Relaxed structures from a DFT study of Ge on Y's site next to Ge on Y's site in Y2O3 (Ia-3)

They can include metastable forms and reference structures, such as a clean host or a free molecule. Learned potentials proposed many of the starting structures, and made any amorphous part.

A periodic cell (Ge2O96Y62, charge +2), relaxed in HSE06:
160
Lattice="0 -10.5872 -10.5872 10.5872 0 10.5872 -10.5872 -10.5872 0" pbc="T T T"
O -1.496 -11.841 -9.431
O -4.127 -14.293 -9.32
O -6.568 -17.12 -8.97
Y -7.958 -18.615 -8.012
Y -2.622 -13.236 -7.954
Y -0.334 -10.543 -7.954
Y -4.954 -15.884 -7.946
O -6.193 -19.987 -6.879
O -6.562 -14.728 -6.906
O -4.01 -11.749 -6.9
O 1.325 -9.49 -6.901
O -4.158 -17.488 -6.559
O -1.123 -12.17 -6.588
O -8.922 -17.216 -6.488
O -3.683 -14.608 -6.465
O -1.569 -9.336 -6.477
Y -5.3 -13.227 -5.645
Y 0.029 -7.954 -5.631
Y -2.646 -16.206 -5.286
Y -7.925 -15.545 -5.3
Y -2.647 -10.936 -5.297
Y 2.664 -10.335 -5.281
Y -5.24 -18.526 -4.936
Y 0.001 -13.221 -4.943
O -6.874 -17.166 -4.161
O -3.672 -19.884 -4.113
O -1.619 -14.601 -4.121
O 1.572 -11.853 -4.09
O -3.705 -9.333 -4.101
O -1.164 -17.467 -4.016
O -6.47 -14.254 -4.011
O -4.182 -12.165 -3.998
O 1.172 -8.995 -4.021
O -1.147 -6.912 -4.029
O 4.047 -9.423 -3.769
O -4.039 -17.043 -3.689
O -9.306 -14.725 -3.687
O 1.266 -14.732 -3.698
O -1.294 -11.744 -3.688
Y 2.652 -7.938 -2.656
Y -2.643 -18.515 -2.628
Y -0.344 -15.877 -2.641
Y -5.644 -15.837 -2.632
Y -8.027 -13.233 -2.623
Y -2.675 -13.229 -2.641
Y 2.643 -13.245 -2.636
Y 0.343 -10.59 -2.634
Y 5.64 -10.593 -2.642
Y -4.954 -10.531 -2.637
Y -2.628 -7.935 -2.643
Y -0.341 -5.3 -2.643
O -1.254 -20.006 -1.6
O 1.27 -17.111 -1.596
O -4.058 -14.669 -1.563
O 4.023 -11.747 -1.616
O -1.283 -9.452 -1.58
O 1.283 -6.45 -1.602
O -9.646 -12.341 -1.487
O -1.178 -14.273 -1.265
O 1.16 -12.204 -1.256
O 6.455 -8.987 -1.268
O 4.135 -6.86 -1.272
O -1.186 -3.732 -1.255
O 3.683 -14.632 -1.151
O 6.907 -11.863 -1.152
O -3.789 -11.841 -1.153
O 1.606 -9.314 -1.158
O -4.118 -8.982 -1.241
O -1.594 -6.582 -1.159
O -1.597 -17.148 -1.135
O -6.884 -14.513 -1.116
O -6.842 -11.492 -1.127
Y -0.023 -18.543 -0.341
Y 5.293 -13.245 -0.347
Y 0.004 -7.937 -0.334
Y -5.307 -13.153 -0.223
Y 2.647 -16.255 -0.001
Y -2.664 -15.527 -0.002
Y 2.644 -10.938 0.005
Ge -7.959 -10.599 -0.024
Y -2.651 -10.262 -0.009
Y 7.944 -10.249 -0.002
Y 2.654 -5.61 0.007
Y -2.643 -4.967 0.004
Y 0.001 -13.243 0.35
Y -5.328 -7.966 0.322
Y 5.289 -7.938 0.343
Y 0.037 -2.639 0.257
O -7.097 -9.322 0.863
O -1.631 -11.864 1.146
O 1.594 -14.644 1.153
O 3.686 -9.314 1.16
O -3.706 -6.63 1.155
O 6.897 -6.561 1.163
O 1.646 -3.94 1.173
O 1.605 -0.892 1.177
O 1.174 -17.546 1.273
O -4.165 -14.268 1.278
O 4.128 -12.2 1.264
O -1.236 -8.989 1.277
O 9.428 -8.973 1.278
O 1.154 -6.862 1.267
O -1.292 -14.719 1.627
O 1.252 -11.754 1.616
O 6.573 -9.432 1.601
O 4.022 -6.447 1.602
O -1.257 -4.128 1.59
O -6.03 -11.891 1.689
O -4.2 -9.578 1.706
Y 0.356 -15.907 2.647
Y -2.649 -13.25 2.629
Y 2.643 -13.24 2.642
Y 4.947 -10.589 2.639
Y 2.644 -7.928 2.642
Y 7.936 -7.935 2.646
Y 0.365 -5.241 2.638
Ge -5.312 -10.614 2.697
Y -0.364 -10.584 2.651
Y -2.643 -7.916 2.688
Y 5.64 -5.304 2.652
Y 2.751 -2.567 2.678
O 4.025 -4.126 3.64
O -4.14 -11.573 3.675
O 1.253 -9.413 3.683
O 9.336 -6.466 3.698
O -1.283 -6.442 3.68
O 1.149 -14.308 4.02
O -1.219 -12.185 4.015
O 4.132 -8.977 4.023
O 6.46 -6.896 4.032
O 1.197 -3.612 3.994
O 3.689 -11.858 4.118
O -1.609 -9.302 4.147
O 1.596 -6.535 4.133
O 6.903 -3.988 4.134
O 3.557 -1.46 4.361
Y 0.008 -7.919 4.956
Y 5.261 -2.659 4.992
Y -2.645 -10.9 5.323
Y 2.637 -10.244 5.27
Y 7.953 -5.637 5.294
Y 2.644 -4.929 5.278
Y -0.009 -13.248 5.622
Y 5.296 -7.94 5.631
O 1.611 -11.862 6.407
O 3.677 -6.588 6.453
O 8.993 -4.031 6.456
O 1.163 -8.974 6.585
O 4.143 -3.725 6.573
O 6.46 -1.593 6.556
O -1.291 -11.748 6.865
O 4.015 -9.464 6.911
O 6.571 -6.463 6.895
Y 0.31 -10.639 7.904
Y 2.666 -7.949 7.913
Y 4.957 -5.305 7.945
Y 7.945 -2.662 7.945
O 6.561 -4.143 8.982
O 4.14 -6.919 9.315
O 1.643 -9.512 9.506

A periodic cell (Ge2O96Y62), relaxed in HSE06:
160
Lattice="0 -10.5872 -10.5872 10.5872 0 10.5872 -10.5872 -10.5872 0" pbc="T T T"
O -1.683 -11.84 -9.406
O -4.158 -14.267 -9.319
O -6.569 -16.992 -8.957
Y -7.948 -18.56 -8.031
Y -0.344 -10.59 -7.972
Y -4.953 -15.855 -7.94
Y -2.657 -13.219 -7.939
O -6.176 -20.036 -6.864
O -6.573 -14.703 -6.897
O -4.036 -11.728 -6.875
O 1.322 -9.427 -6.9
O -4.154 -17.494 -6.574
O -1.15 -12.199 -6.564
O -8.958 -17.16 -6.47
O -3.709 -14.608 -6.431
O -1.598 -9.303 -6.436
Y -5.305 -13.225 -5.63
Y 0.026 -7.949 -5.641
Y 2.649 -10.378 -5.376
Y -2.641 -16.216 -5.297
Y -7.936 -15.537 -5.297
Y -2.64 -10.93 -5.292
Y -5.236 -18.554 -4.972
Y 0.018 -13.23 -4.977
O -6.868 -17.193 -4.198
O -1.587 -14.616 -4.151
O -3.671 -19.897 -4.129
O 1.586 -11.867 -4.122
O -3.683 -9.32 -4.11
O 1.176 -9.032 -4.059
O -1.159 -17.483 -4.024
O -6.449 -14.296 -4.02
O -4.137 -12.191 -4.014
O -1.147 -6.898 -4.017
O 4.037 -9.472 -3.841
O -4.03 -17.071 -3.713
O -9.315 -14.723 -3.69
O 1.267 -14.729 -3.701
O -1.26 -11.768 -3.704
Y -2.642 -13.243 -2.661
Y 0.349 -10.6 -2.661
Y 5.632 -10.59 -2.662
Y 2.655 -7.976 -2.704
Y -2.636 -18.531 -2.635
Y -5.636 -15.885 -2.647
Y -0.342 -15.888 -2.645
Y -7.934 -13.235 -2.613
Y 2.641 -13.242 -2.641
Y -4.948 -10.599 -2.629
Y -2.637 -7.935 -2.64
Y -0.338 -5.282 -2.623
O 1.276 -6.512 -1.661
O -1.276 -20.023 -1.607
O 1.273 -17.045 -1.601
O -4.027 -14.711 -1.591
O -6.542 -11.773 -1.551
O 4.012 -11.73 -1.623
O -1.28 -9.456 -1.6
O -1.159 -14.287 -1.269
O -9.415 -12.204 -1.316
O 1.154 -12.205 -1.267
O 6.436 -8.985 -1.286
O 4.145 -6.934 -1.321
O -1.192 -3.665 -1.274
O -1.603 -17.155 -1.157
O -3.658 -11.872 -1.172
O 6.88 -11.847 -1.188
O 1.615 -9.338 -1.191
O -4.128 -8.989 -1.229
O -6.859 -14.612 -1.136
O 3.68 -14.6 -1.148
O -1.595 -6.562 -1.145
Y 0.009 -7.959 -0.362
Y 0.008 -18.557 -0.349
Y -5.268 -13.196 -0.296
Y 5.29 -13.227 -0.35
Y 2.64 -16.219 0.002
Y -2.65 -15.545 -0.006
Y 2.64 -10.935 -0.001
Y -2.659 -10.254 -0.015
Y 7.927 -10.24 0.003
Y 2.627 -5.656 -0.036
Y -2.634 -4.925 0.015
Y -7.906 -10.873 0.075
Y -0.006 -13.233 0.345
Y -5.333 -7.899 0.328
Y 5.282 -7.944 0.336
Y 0.033 -2.601 0.343
O -7.049 -9.068 0.933
O 1.329 -4.226 0.88
O 1.585 -14.61 1.157
O -1.627 -11.856 1.159
O 3.683 -9.322 1.156
O -3.683 -6.567 1.167
O 6.894 -6.566 1.156
O 1.155 -17.492 1.276
O -4.149 -14.286 1.282
O 4.123 -12.189 1.264
O -5.903 -11.584 1.343
O -1.218 -8.993 1.261
O 9.406 -8.96 1.266
O 1.156 -6.99 1.271
O 1.155 -0.962 1.425
O -1.292 -14.709 1.617
O 1.248 -11.741 1.605
O 6.55 -9.419 1.604
O 4.02 -6.455 1.594
O -4.108 -9.457 1.739
O -1.328 -4.124 1.658
Y -2.66 -13.247 2.614
Y 2.641 -13.228 2.647
Y -0.366 -10.578 2.646
Y 4.943 -10.585 2.649
Ge -5.267 -10.536 2.6
Y 2.646 -7.943 2.645
Y 0.371 -5.265 2.564
Y 5.635 -5.318 2.639
Y 0.349 -15.886 2.655
Y -2.622 -7.886 2.658
Y 7.942 -7.945 2.652
Ge 2.827 -2.838 2.954
O -4.183 -11.587 3.606
O 1.259 -9.434 3.689
O -1.27 -6.438 3.683
O 9.323 -6.447 3.692
O 4.047 -4.23 3.783
O 1.146 -14.272 4.022
O -1.229 -12.184 4.018
O 4.141 -8.983 4.032
O 6.457 -6.887 4.032
O 1.307 -3.648 3.961
O 3.677 -11.853 4.128
O -1.613 -9.303 4.135
O 1.6 -6.554 4.127
O 6.904 -3.979 4.136
O 3.465 -1.624 4.266
Y 0.012 -7.927 4.944
Y 5.266 -2.682 4.989
Y -2.64 -10.908 5.309
Y 2.645 -10.239 5.296
Y 7.955 -5.636 5.297
Y 2.647 -4.998 5.333
Y 0 -13.234 5.642
Y 5.303 -7.949 5.649
O 1.61 -11.862 6.439
O 3.701 -6.587 6.471
O 8.987 -4.021 6.454
O 6.456 -1.587 6.521
O 1.171 -8.97 6.557
O 4.15 -3.704 6.599
O -1.279 -11.731 6.879
O 4.032 -9.445 6.912
O 6.577 -6.453 6.904
Y 0.363 -10.599 7.945
Y 7.945 -2.645 7.943
Y 2.654 -7.963 7.962
Y 4.964 -5.294 7.954
O 6.561 -4.124 8.986
O 4.144 -6.864 9.316
O 1.589 -9.338 9.395

A periodic cell (Ge2O96Y62, charge -2), relaxed in HSE06:
160
Lattice="0 -10.5872 -10.5872 10.5872 0 10.5872 -10.5872 -10.5872 0" pbc="T T T"
O -1.691 -11.852 -9.414
O -4.16 -14.277 -9.306
O -6.57 -16.971 -8.984
Y -0.352 -10.582 -7.978
Y -7.963 -18.528 -7.945
Y -4.955 -15.888 -7.926
Y -2.657 -13.227 -7.936
O -6.574 -14.719 -6.885
O -4.036 -11.733 -6.887
O 1.213 -9.427 -6.904
O -1.15 -12.2 -6.567
O -4.113 -17.487 -6.548
O -9.07 -17.095 -6.443
O -3.704 -14.609 -6.428
O -1.641 -9.299 -6.446
O -6.792 -19.135 -6.284
Y -5.304 -13.236 -5.633
Y -0.005 -7.938 -5.64
Y 2.669 -10.212 -5.367
Y -2.632 -16.225 -5.304
Y -7.952 -15.548 -5.285
Y -2.64 -10.932 -5.302
Y 0.048 -13.196 -4.968
Y -5.321 -18.495 -4.921
O -1.551 -14.61 -4.173
O -3.675 -19.907 -4.135
O -6.905 -17.099 -4.061
O 1.574 -11.831 -4.084
O -3.681 -9.32 -4.127
O -1.145 -17.489 -4.035
O -6.447 -14.271 -4.019
O -4.121 -12.2 -4.039
O 1.159 -8.984 -4.032
O -1.165 -6.893 -4.007
O -3.997 -17.007 -3.67
O -9.329 -14.727 -3.689
O 1.291 -14.715 -3.7
O -1.258 -11.747 -3.709
O 4.033 -9.453 -3.655
Y -2.635 -18.532 -2.657
Y -0.325 -15.889 -2.661
Y -2.62 -13.248 -2.684
Y 2.666 -13.21 -2.666
Y 0.355 -10.584 -2.653
Y 5.647 -10.579 -2.65
Y 2.65 -7.95 -2.658
Y -5.635 -15.867 -2.627
Y -7.935 -13.235 -2.623
Y -4.937 -10.605 -2.649
Y -2.649 -7.94 -2.631
Y -0.349 -5.282 -2.62
O -1.269 -20.028 -1.611
O 1.281 -17.054 -1.624
O -3.984 -14.714 -1.613
O -6.545 -11.775 -1.639
O 4.031 -11.744 -1.597
O -1.282 -9.431 -1.602
O 1.26 -6.483 -1.619
O -1.132 -14.289 -1.29
O -9.418 -12.214 -1.324
O 1.171 -12.197 -1.263
O -4.147 -8.988 -1.262
O 6.456 -8.973 -1.274
O 4.146 -6.915 -1.273
O -1.189 -3.669 -1.266
O -1.585 -17.161 -1.173
O 3.68 -14.601 -1.152
O -3.621 -11.866 -1.23
O 6.89 -11.855 -1.165
O 1.601 -9.328 -1.155
O -6.867 -14.606 -1.135
O -1.611 -6.558 -1.139
Y 0.02 -18.553 -0.349
Y -5.234 -13.198 -0.347
Y 5.29 -13.236 -0.343
Y -0.004 -7.953 -0.343
Y 2.639 -16.224 0.007
Y -2.631 -15.55 -0.018
Y 2.647 -10.937 0
Y -2.673 -10.264 -0.007
Y 7.933 -10.236 0.001
Y 2.627 -5.638 -0.014
Y -2.64 -4.93 0.029
Y -7.858 -10.888 0.076
Y 0.006 -13.235 0.337
Y 5.285 -7.941 0.341
Y 0.041 -2.594 0.347
Y -5.334 -7.938 0.356
O 1.353 -4.196 0.919
O -7.064 -9.081 0.981
O -1.602 -11.864 1.146
O -5.784 -11.674 1.101
O 6.895 -6.57 1.145
O 1.605 -14.593 1.16
O 3.687 -9.32 1.159
O -3.686 -6.565 1.179
O 1.101 -17.428 1.252
O -4.127 -14.314 1.256
O 4.133 -12.19 1.273
O -1.181 -8.997 1.266
O 9.396 -8.956 1.257
O 1.161 -6.971 1.286
O 1.145 -0.934 1.393
O -1.274 -14.72 1.579
O 1.268 -11.741 1.605
O -4.026 -9.461 1.626
O 6.548 -9.426 1.604
O 4.021 -6.454 1.61
O -1.32 -4.126 1.662
Ge -5.37 -10.596 2.541
Y -2.662 -13.244 2.621
Y -0.354 -10.59 2.64
Y 4.944 -10.588 2.649
Y 2.65 -7.939 2.647
Y 7.933 -7.941 2.647
Y 0.377 -5.259 2.584
Y 5.644 -5.303 2.63
Y 0.327 -15.87 2.651
Y 2.644 -13.237 2.653
Y -2.648 -7.932 2.656
Ge 2.818 -2.761 3.018
O -4.024 -11.782 3.632
O 1.27 -9.433 3.683
O -1.253 -6.453 3.673
O 9.284 -6.44 3.686
O 4.047 -4.189 3.759
O 1.155 -14.246 4.024
O -1.168 -12.196 4.013
O 4.141 -8.987 4.029
O 6.436 -6.9 4.024
O 1.304 -3.641 3.984
O 3.685 -11.854 4.131
O -1.598 -9.32 4.133
O 1.616 -6.549 4.135
O 6.908 -4.036 4.123
O 3.44 -1.602 4.387
Y 0.012 -7.933 4.93
Y 5.305 -2.652 4.966
Y -2.658 -10.932 5.276
Y 2.645 -10.242 5.294
Y 7.937 -5.642 5.299
Y 2.67 -4.977 5.333
Y -0.003 -13.232 5.643
Y 5.3 -7.95 5.646
O 1.607 -11.86 6.433
O 3.7 -6.586 6.465
O 8.973 -4.023 6.458
O 1.173 -8.976 6.55
O 4.173 -3.717 6.598
O 6.454 -1.597 6.55
O -1.279 -11.742 6.883
O 4.035 -9.442 6.893
O 6.564 -6.459 6.905
Y 0.366 -10.602 7.946
Y 7.945 -2.641 7.95
Y 2.662 -7.968 7.961
Y 4.959 -5.299 7.963
O 6.563 -4.132 8.996
O 4.143 -6.881 9.315
O 1.608 -9.345 9.388

A periodic cell (Ge2O96Y62, charge +2), relaxed in DD-r2SCAN (26.7% exact exchange):
160
Lattice="0 -10.5661 -10.5661 10.5661 0 10.5661 -10.5661 -10.5661 0" pbc="T T T"
O -1.493 -11.817 -9.414
O -4.119 -14.264 -9.302
O -6.554 -17.087 -8.951
Y -7.938 -18.583 -7.994
Y -4.948 -15.851 -7.932
Y -2.618 -13.208 -7.94
Y -0.328 -10.525 -7.942
O -6.175 -19.952 -6.87
O -6.55 -14.699 -6.893
O -4.004 -11.725 -6.887
O 1.324 -9.474 -6.888
O -1.122 -12.146 -6.576
O -4.152 -17.453 -6.548
O -8.903 -17.184 -6.476
O -3.677 -14.578 -6.453
O -1.565 -9.319 -6.464
Y -5.291 -13.2 -5.633
Y 0.028 -7.939 -5.619
Y -2.644 -16.172 -5.277
Y -7.912 -15.516 -5.289
Y -2.644 -10.911 -5.286
Y 2.658 -10.315 -5.269
Y -5.235 -18.493 -4.933
Y -0.001 -13.195 -4.936
O -6.862 -17.132 -4.153
O -3.667 -19.844 -4.107
O -1.619 -14.571 -4.112
O 1.569 -11.83 -4.083
O -3.701 -9.315 -4.092
O -1.164 -17.432 -4.009
O -6.459 -14.224 -4.003
O -4.177 -12.141 -3.988
O 1.17 -8.978 -4.014
O -1.146 -6.9 -4.022
O 4.039 -9.404 -3.761
O -4.034 -17.008 -3.683
O -9.288 -14.694 -3.679
O 1.261 -14.702 -3.692
O -1.293 -11.72 -3.68
Y -2.641 -18.477 -2.624
Y -5.632 -15.806 -2.627
Y -0.344 -15.845 -2.635
Y -8.008 -13.202 -2.617
Y -2.672 -13.201 -2.635
Y 2.636 -13.219 -2.632
Y 0.339 -10.569 -2.628
Y 5.626 -10.571 -2.638
Y -4.953 -10.513 -2.627
Y -2.625 -7.921 -2.638
Y 2.646 -7.922 -2.649
Y -0.339 -5.29 -2.638
O -1.253 -19.965 -1.598
O 1.265 -17.077 -1.593
O -4.054 -14.638 -1.558
O 4.014 -11.724 -1.613
O -1.283 -9.434 -1.576
O 1.279 -6.437 -1.599
O -9.624 -12.311 -1.481
O -1.179 -14.243 -1.262
O 1.156 -12.18 -1.253
O 6.441 -8.969 -1.265
O 4.126 -6.846 -1.269
O -1.183 -3.724 -1.253
O 6.892 -11.839 -1.15
O 1.602 -9.296 -1.155
O -4.113 -8.965 -1.237
O -1.593 -6.569 -1.157
O -1.595 -17.113 -1.132
O 3.675 -14.604 -1.149
O -6.873 -14.482 -1.113
O -3.785 -11.817 -1.148
O -6.835 -11.462 -1.118
Y -0.023 -18.507 -0.339
Y 5.281 -13.219 -0.345
Y 0.002 -7.922 -0.331
Y -5.303 -13.123 -0.216
Y 2.641 -16.221 0
Y -2.662 -15.497 -0.001
Y 2.637 -10.915 0.004
Ge -7.946 -10.574 -0.025
Y -2.65 -10.243 -0.008
Y 7.928 -10.23 -0.002
Y 2.648 -5.596 0.007
Y -2.638 -4.959 0.003
Y -0.002 -13.217 0.348
Y -5.319 -7.953 0.321
Y 5.277 -7.922 0.341
Y 0.037 -2.633 0.255
O -7.085 -9.31 0.857
O -1.631 -11.839 1.146
O 1.59 -14.615 1.151
O 3.677 -9.296 1.157
O -3.7 -6.618 1.151
O 6.882 -6.548 1.162
O 1.645 -3.929 1.17
O 1.607 -0.884 1.168
O 1.173 -17.514 1.27
O -4.16 -14.238 1.278
O 4.118 -12.177 1.261
O -1.235 -8.97 1.274
O 9.41 -8.957 1.275
O 1.15 -6.847 1.264
O -1.29 -14.69 1.625
O 1.247 -11.73 1.613
O 6.558 -9.414 1.598
O 4.013 -6.434 1.599
O -1.254 -4.118 1.585
O -6.015 -11.856 1.689
O -4.197 -9.563 1.708
Y 0.353 -15.878 2.641
Y -2.648 -13.221 2.626
Y 2.636 -13.214 2.637
Y -0.362 -10.563 2.646
Y 4.937 -10.568 2.634
Y 2.637 -7.911 2.636
Y 7.92 -7.921 2.641
Y 5.626 -5.294 2.648
Y 0.361 -5.229 2.634
Ge -5.299 -10.592 2.693
Y -2.642 -7.902 2.681
Y 2.744 -2.554 2.665
O 4.017 -4.114 3.631
O -4.136 -11.545 3.664
O 1.247 -9.392 3.675
O 9.317 -6.455 3.69
O -1.282 -6.427 3.671
O 1.145 -14.28 4.012
O -1.219 -12.16 4.008
O 4.122 -8.959 4.014
O 6.446 -6.883 4.025
O 1.195 -3.6 3.984
O 3.679 -11.834 4.109
O -1.609 -9.283 4.138
O 1.592 -6.52 4.124
O 6.889 -3.98 4.127
O 3.554 -1.453 4.347
Y 0.005 -7.901 4.947
Y 5.251 -2.653 4.982
Y -2.642 -10.877 5.312
Y 2.63 -10.224 5.258
Y 7.936 -5.625 5.283
Y 2.64 -4.918 5.266
Y -0.01 -13.221 5.61
Y 5.284 -7.925 5.619
O 1.607 -11.837 6.394
O 3.667 -6.574 6.44
O 8.974 -4.024 6.443
O 6.447 -1.59 6.542
O 1.157 -8.955 6.572
O 4.133 -3.716 6.56
O -1.289 -11.725 6.852
O 4.003 -9.446 6.898
O 6.556 -6.452 6.882
Y 0.307 -10.615 7.888
Y 2.657 -7.934 7.9
Y 4.947 -5.295 7.929
Y 7.928 -2.656 7.929
O 6.547 -4.135 8.964
O 4.129 -6.907 9.297
O 1.642 -9.495 9.491

A periodic cell (Ge2O96Y62), relaxed in DD-r2SCAN (26.7% exact exchange):
160
Lattice="0 -10.5661 -10.5661 10.5661 0 10.5661 -10.5661 -10.5661 0" pbc="T T T"
O -1.685 -11.813 -9.384
O -4.152 -14.235 -9.299
O -6.556 -16.957 -8.935
Y -7.929 -18.523 -8.009
Y -0.345 -10.565 -7.953
Y -4.945 -15.82 -7.922
Y -2.657 -13.189 -7.92
O -6.158 -20.003 -6.852
O -6.561 -14.672 -6.881
O -4.03 -11.701 -6.857
O 1.317 -9.406 -6.886
O -4.145 -17.458 -6.561
O -8.94 -17.124 -6.455
O -1.149 -12.174 -6.549
O -3.704 -14.577 -6.416
O -1.597 -9.283 -6.42
Y -5.296 -13.196 -5.614
Y 0.025 -7.931 -5.625
Y 2.643 -10.363 -5.373
Y -2.637 -16.18 -5.286
Y -7.922 -15.506 -5.284
Y -2.636 -10.905 -5.277
Y -5.229 -18.52 -4.969
Y 0.022 -13.204 -4.974
O -6.854 -17.16 -4.191
O -3.666 -19.856 -4.119
O -1.582 -14.586 -4.143
O 1.587 -11.846 -4.116
O -3.675 -9.302 -4.097
O 1.175 -9.018 -4.054
O -1.158 -17.447 -4.015
O -6.437 -14.266 -4.01
O -4.129 -12.166 -4.003
O -1.144 -6.883 -4.006
O 4.027 -9.457 -3.839
O -4.024 -17.036 -3.706
O -9.297 -14.692 -3.679
O 1.263 -14.699 -3.698
O -1.254 -11.747 -3.698
Y -2.637 -13.217 -2.653
Y 0.347 -10.58 -2.656
Y 5.617 -10.565 -2.655
Y 2.649 -7.963 -2.701
Y -2.632 -18.492 -2.629
Y -5.622 -15.853 -2.641
Y -0.34 -15.855 -2.638
Y -7.919 -13.209 -2.604
Y 2.635 -13.214 -2.634
Y -4.941 -10.578 -2.618
Y -2.632 -7.918 -2.63
Y -0.335 -5.268 -2.612
O 1.274 -6.503 -1.661
O -1.274 -19.981 -1.602
O 1.271 -17.01 -1.597
O -4.02 -14.681 -1.585
O 4.002 -11.705 -1.619
O -1.279 -9.438 -1.595
O -6.529 -11.749 -1.545
O -1.157 -14.258 -1.264
O -9.396 -12.177 -1.309
O 1.15 -12.18 -1.264
O 6.421 -8.964 -1.282
O 4.136 -6.922 -1.319
O -1.193 -3.652 -1.269
O -1.599 -17.119 -1.153
O -3.651 -11.849 -1.166
O 6.864 -11.819 -1.185
O 1.612 -9.32 -1.19
O -4.12 -8.97 -1.222
O -6.845 -14.584 -1.133
O 3.671 -14.57 -1.145
O -1.592 -6.547 -1.138
Y 0.009 -7.944 -0.358
Y 0.009 -18.519 -0.343
Y -5.263 -13.168 -0.284
Y 5.279 -13.198 -0.346
Y 2.635 -16.185 0.006
Y -2.645 -15.514 -0.003
Y 2.633 -10.909 0.001
Y -2.659 -10.235 -0.01
Y 7.909 -10.218 0.004
Y 2.621 -5.644 -0.038
Y -2.63 -4.913 0.018
Y -7.888 -10.854 0.082
Y -0.008 -13.205 0.345
Y -5.321 -7.882 0.331
Y 5.27 -7.926 0.336
Y 0.027 -2.591 0.344
O -7.033 -9.05 0.937
O 1.305 -4.229 0.857
O 1.582 -14.579 1.156
O -1.626 -11.83 1.162
O 3.674 -9.301 1.156
O 6.878 -6.55 1.157
O -3.676 -6.55 1.166
O 1.154 -17.456 1.276
O -4.139 -14.256 1.284
O 4.113 -12.163 1.263
O -5.868 -11.542 1.337
O -1.216 -8.974 1.259
O 9.385 -8.938 1.266
O 1.154 -6.979 1.272
O 1.148 -0.955 1.426
O -1.29 -14.676 1.618
O 1.244 -11.715 1.603
O 6.535 -9.397 1.603
O 4.011 -6.439 1.594
O -4.1 -9.433 1.747
O -1.329 -4.112 1.662
Y -2.657 -13.215 2.612
Y 2.634 -13.2 2.644
Y -0.362 -10.554 2.643
Y 4.933 -10.562 2.646
Ge -5.248 -10.509 2.597
Y 2.641 -7.925 2.643
Y 7.924 -7.927 2.65
Y 0.37 -5.253 2.556
Y 5.621 -5.304 2.636
Y 0.346 -15.853 2.651
Y -2.614 -7.867 2.652
Ge 2.839 -2.851 2.945
O -4.179 -11.555 3.599
O 1.256 -9.412 3.685
O -1.264 -6.42 3.677
O 9.303 -6.432 3.688
O 4.038 -4.215 3.778
O 1.329 -3.626 3.937
O 1.143 -14.242 4.016
O -1.227 -12.157 4.013
O 4.133 -8.963 4.028
O 6.442 -6.869 4.027
O 3.668 -11.827 4.121
O -1.61 -9.28 4.128
O 1.596 -6.535 4.12
O 6.887 -3.967 4.132
O 3.451 -1.63 4.232
Y 0.012 -7.908 4.938
Y 5.257 -2.669 4.98
Y -2.636 -10.88 5.299
Y 2.64 -10.218 5.289
Y 7.939 -5.621 5.291
Y 2.644 -4.988 5.327
Y -0.001 -13.204 5.632
Y 5.293 -7.933 5.64
O 1.607 -11.837 6.43
O 8.968 -4.011 6.444
O 1.169 -8.949 6.547
O 3.694 -6.572 6.461
O 6.441 -1.58 6.508
O 4.142 -3.692 6.585
O -1.277 -11.705 6.867
O 4.025 -9.426 6.901
O 6.564 -6.439 6.894
Y 0.361 -10.576 7.934
Y 4.956 -5.282 7.941
Y 7.927 -2.636 7.928
Y 2.651 -7.947 7.952
O 6.546 -4.112 8.969
O 4.137 -6.849 9.301
O 1.589 -9.32 9.382
